Compound, Symmetry, System, Method, Result
Sn3Ge5Se7Te, "Pm, No. 6", +1.8% [100]/[010] shear strain, rev-vdW-DF2, mean nearest-neighbour distance 2.648 Å; minimum first-shell distance around Se 2.555 Å; largest Se–ligand distance in the first coordination shell 2.824 Å
AlGaSb2, "C2/m, No. 12", +2% biaxial (001) strain at constant perpendicular cell length, r²SCAN, mean nearest-neighbour distance 2.865 Å; minimum first-shell distance around Sb 2.840 Å; largest Sb–ligand distance in the first coordination shell 3.348 Å
CdZnW2O8, P2, on the lattice of MgZnW2O8, GGA-PBEsol, "mean nearest-neighbour distance 1.871 Å; ⟨dNN⟩ (Cd site, 6-fold coordination) 2.182 Å"
GeSc2Se2Te2, -, two-dimensional (2D) nanosheet, rev-vdW-DF2, "mean nearest-neighbour distance 2.757 Å; thickness d from the bottommost to the topmost atom 10.56 Å; lattice parameter along the a axis 3.914 Å; ⟨dNN⟩ (Sc site, 6-fold coordination) 2.820 Å"
MnRu3, R-3m, on the lattice of MnFe3, GGA-PBEsol, "mean nearest-neighbour distance 2.389 Å; ⟨dNN⟩ (Ru site, 8-fold coordination) 2.406 Å"
AuCsBr2Cl, "Cm, No. 8", +2% biaxial (100) strain at constant perpendicular cell length, GGA-PBEsol, mean nearest-neighbour distance 2.699 Å; minimum first-shell distance around Cs 3.834 Å; largest Cs–ligand distance in the first coordination shell 3.969 Å
InNaO, P4/mmm, "+1% biaxial strain in the (001) plane, other dimensions held", GGA-PBEsol, mean nearest-neighbour distance 2.279 Å; minimum first-shell distance around In 2.223 Å; largest In–ligand distance in the first coordination shell 2.223 Å
HfZrO4, P21/m, "+1.6% biaxial strain in the (001) plane, other dimensions held", GGA-PBEsol, mean nearest-neighbour distance 2.063 Å; minimum first-shell distance around Zr 2.064 Å; largest Zr–ligand distance in the first coordination shell 2.085 Å
PbCu2SiO6, "R3, No. 146", using the Cu2SnSiO6 cell parameters, GGA-PBEsol, "mean nearest-neighbour distance 1.878 Å; ⟨dNN⟩ (Pb site, 6-fold coordination) 2.185 Å"
MgLi, "P4/mmm, No. 123", using the LiBi cell parameters, GGA-PBE, "mean nearest-neighbour distance 3.199 Å; ⟨dNN⟩ (Mg site, 12-fold coordination) 3.250 Å"
TiSi2C3, "P3m1, No. 156", -4.5% biaxial (0001) strain at constant perpendicular cell length, GGA-PBEsol, mean nearest-neighbour distance 1.855 Å; minimum first-shell distance around C 1.834 Å; largest C–ligand distance in the first coordination shell 2.034 Å
PdMo3, "Pm-3m, No. 221", using the Mo3Ni cell parameters, GGA-PBEsol, "mean nearest-neighbour distance 2.708 Å; ⟨dNN⟩ (Pd site, 12-fold coordination) 2.708 Å"
ReMoSe4, -, "two-dimensional (2D) nanosheet, using the MoReS4 cell parameters", GGA-PBEsol, "mean nearest-neighbour distance 2.495 Å; thickness d from the bottommost to the topmost atom 3.671 Å; ⟨dNN⟩ (Se site, 3-fold coordination) 2.511 Å"
ReMoS2Se2, -, "two-dimensional (2D) nanosheet, both in-plane lattice constants changed by +0.8%", GGA-PBE, mean nearest-neighbour distance 2.439 Å; thickness d from the bottommost to the topmost atom 3.443 Å; minimum first-shell distance around Mo 2.406 Å; largest Mo–ligand distance in the first coordination shell 2.603 Å
ScBN2, "Pmm2, No. 25", using the AlBN2 cell parameters, rev-vdW-DF2, "mean nearest-neighbour distance 1.542 Å; ⟨dNN⟩ (Sc site, 3-fold coordination) 1.833 Å"
rock-salt titanium nitride, -, +4.5% [001]/[110] shear strain, GGA-PBE, mean nearest-neighbour distance 2.124 Å; minimum first-shell distance around Ti 2.124 Å; largest Ti–ligand distance in the first coordination shell 2.124 Å
AlGa2N3, "Cmc2_1, No. 36", -2.4% biaxial (001) strain at constant perpendicular cell length, GGA-PBEsol, mean nearest-neighbour distance 1.878 Å; minimum first-shell distance around Al 1.854 Å; largest Al–ligand distance in the first coordination shell 1.876 Å
CsCNS, "Pnma, No. 62", +3.6% [010]/[001] shear strain, GGA-PBEsol, mean nearest-neighbour distance 1.785 Å; minimum first-shell distance around C 1.192 Å; largest C–ligand distance in the first coordination shell 1.192 Å
BaVS3, P63/mmc, on the lattice of BaHfS3, GGA-PBE, "mean nearest-neighbour distance 2.636 Å; ⟨dNN⟩ (V site, 6-fold coordination) 2.430 Å"
IrNi3, "Pmm2, No. 25", using the Ru3Ir cell parameters, GGA-PBEsol, "mean nearest-neighbour distance 2.631 Å; ⟨dNN⟩ (Ni site, 12-fold coordination) 2.673 Å"
H2CoO2, "Cm, No. 8", using the H2CdO2 cell parameters, GGA-PBEsol, "mean nearest-neighbour distance 1.165 Å; ⟨dNN⟩ (Co site, 6-fold coordination) 2.142 Å"
Co2Mn2N, "Cmmm, No. 65", +1.5% [010]/[100] shear strain, GGA-PBEsol, mean nearest-neighbour distance 1.879 Å; minimum first-shell distance around N 1.855 Å; largest N–ligand distance in the first coordination shell 1.915 Å
HfV2O6, C222, "-3% biaxial strain in the (100) plane, other dimensions held", GGA-PBE, mean nearest-neighbour distance 1.778 Å; minimum first-shell distance around O 1.756 Å; largest O–ligand distance in the first coordination shell 1.929 Å
Sn2GeSiO8, "Pmmm, No. 47", +3% [010]/[100] shear strain, GGA-PBEsol, mean nearest-neighbour distance 1.903 Å; minimum first-shell distance around O 1.812 Å; largest O–ligand distance in the first coordination shell 2.064 Å
rock-salt CsCl, Fm-3m, "+1% uniaxial strain along [111], other dimensions held", GGA-PBEsol, mean nearest-neighbour distance 3.462 Å; minimum first-shell distance around Cs 3.462 Å; largest Cs–ligand distance in the first coordination shell 3.462 Å
Ti2HfO6, "C2, No. 5", +1.5% [010]/[100] shear strain, GGA-PBEsol, mean nearest-neighbour distance 1.821 Å; minimum first-shell distance around O 1.803 Å; largest O–ligand distance in the first coordination shell 1.947 Å
NbTaN2, "P-6m2, No. 187", "under uniaxial strain of +4.5% in the [11-20] direction, other dimensions fixed", GGA-PBEsol, mean nearest-neighbour distance 2.217 Å; minimum first-shell distance around Ta 2.212 Å; largest Ta–ligand distance in the first coordination shell 2.260 Å
PdSc2SnO6, P-6m2, on the lattice of NiSc2SnO6, GGA-PBEsol, "mean nearest-neighbour distance 2.009 Å; ⟨dNN⟩ (Pd site, 5-fold coordination) 1.991 Å"
Pb2PNbO6, "Pmm2, No. 25", using the Pb2AsNbO6 cell parameters, GGA-PBEsol, mean nearest-neighbour distance 1.946 Å; average distance from the P site to its first coordination shell 1.543 Å
GaB5N5As, "P3m1, No. 156", using the GaB5N5P cell parameters, r²SCAN+rVV10, "mean nearest-neighbour distance 1.678 Å; ⟨dNN⟩ (As site, 3-fold coordination) 2.268 Å"
Sb2S3, -, "sheet, +0.75% biaxial strain in its plane", GGA-PBEsol, mean nearest-neighbour distance 2.509 Å; thickness d from the bottommost to the topmost atom 4.886 Å; minimum first-shell distance around Sb 2.434 Å; largest Sb–ligand distance in the first coordination shell 2.897 Å
ZrSn2S6, -, "sheet, -0.5% biaxial strain in its plane", GGA-PBE, mean nearest-neighbour distance 2.578 Å; thickness d from the bottommost to the topmost atom 2.995 Å; minimum first-shell distance around Zr 2.572 Å; largest Zr–ligand distance in the first coordination shell 2.624 Å